| Formula | Symmetry | System | Functional | H adsorption energy (RPA) [eV] | CO adsorption energy E_ads calculated within the random-phase approximation (RPA) [eV] | RPA adsorption energy of H relative to that of CO [eV] |
|---|---|---|---|---|---|---|
| LiZrPd6 | Fm-3m | (111) surface, sites: 2 | RPA, on RPBE's structures | -0.77 | -1.60 | 0.83 |